Computed values

BiAlTeO6 (P312) was studied in r²SCAN, where its G equals 77.2 GPa, its tensile modulus equals 199 GPa, its Poisson's ratio ν equals 0.29, its ρ_calc equals 6.81 g/cc, its B equals 152 GPa and its elastic anisotropy index Aᵁ equals 0.67.
langbeinite-type K2Zn2Be3F12 was studied in r²SCAN, where its average Bader volume per K atom equals 21.0 Å³, its average Bader volume per Zn atom equals 8.4 Å³, its average Bader volume per Be atom equals 1.3 Å³ and its average Bader volume per F atom equals 15.1 Å³.
Within r²SCAN, Ba2InAlO5 (Imma) is found to have a second-order elastic constant C44 of 53.4 GPa, a second-order elastic constant C55 of 63.6 GPa and a second-order elastic constant C66 of 59.4 GPa.
MnAgGa2 (P4/mmm) was studied in r²SCAN, where its E_f equals -0.07 eV atom⁻¹.
Within r2SCAN+rVV10, Ag2AuSiSe4 (I-42m) is found to have an E_f of -0.17 eV atom⁻¹.
Within r²SCAN, Al2MoO4(SeO3)2 (Pnma) is found to have a mean atoms-in-molecules (AIM) charge on Al of 2.60 e, a mean atoms-in-molecules (AIM) charge on Mo of 2.74 e, a mean atoms-in-molecules (AIM) charge on Se of 2.19 e and a mean atoms-in-molecules (AIM) charge on O of -1.23 e.
Within r²SCAN, AgAu2 (P-3m1) is found to have a product of resistivity and electron mean free path along the least favourable axis of 9.72 ×10⁻¹⁶ Ω m².
Sc3ZrAl8 (R3m) was studied in r²SCAN, where its average Bader volume per Sc atom equals 12.7 Å³, its average Bader volume per Zr atom equals 18.4 Å³ and its average Bader volume per Al atom equals 19.7 Å³.